Calculated properties

vdW-DF-cx predicts that orthorhombic Y2GeTe7 (space group Cmm2) has a volume per atom of 29.1 Å^3/atom. r2SCAN meta-GGA gives orthorhombic calcium ferrate(IV) a modulus of rigidity (G) of 87 GPa and a Young modulus of 221 GPa. r2SCAN meta-GGA predicts that tetragonal ZnBeTe2 (space group I-42d) has a volume per atom of 25.4 Å^3/atom. HSE06 hybrid DFT predicts that tetragonal Ca3SnTe4 (space group P4/mmm) has a calculated smallest direct gap of 0.97 eV.